DFT results

NaLuTe2 in P63/mmc, No. 194
functional: HSE
B_0: 32 GPa